Calculated properties

Crystal	Symmetry	System	Functional	Result
AgZn2GaS2Se2	Cm	-	GGA-PBEsol	polycrystalline shear modulus in the Voigt-Reuss-Hill approximation 23.76 GPa; VRH Young's modulus 63.61 GPa; Poisson's ratio (Hill) 0.339; longitudinal wave velocity of the polycrystalline aggregate 4.387 km s⁻¹; transverse wave speed c_T in a polycrystalline solid 2.167 km s⁻¹; Debye characteristic temperature from elastic data 259.4 K
TaGeSb	-	(100) film, about 7 Å thick (on the ordered crystal's own axes), with Nb for the outermost Ta	GGA-PBEsol	nearest-neighbor distance averaged over all atoms 2.701 angstrom; thickness between the outermost atoms 5.584 angstrom; nearest-neighbour distance from a substitution site to the rest of the slab 2.605 angstrom
ZnRhIrSi(110) slab	F4̄3m	4.2 Å thin film	r²SCAN+D3(BJ)+SOC	surface energy 2.01 J/m2
beta-PbO2	P42/mnm	Ga substituting for Pb, 1 in 8	MS-PBEl	energy of substitution -0.42 eV